{"formula": "solid C12H32N4Si (SMILES CC(C)N[Si](NC(C)C)(NC(C)C)NC(C)C)", "case": "molecular crystal, space group C2, 1 formula unit per primitive cell", "xc": "rev-vdW-DF2", "mean distance between bonded silicon and nitrogen atoms [Å]": 1.731, "smallest intermolecular N–H separation [Å]": 2.45, "smallest intermolecular H–H separation [Å]": 2.23, "smallest intermolecular C–H separation [Å]": 2.85}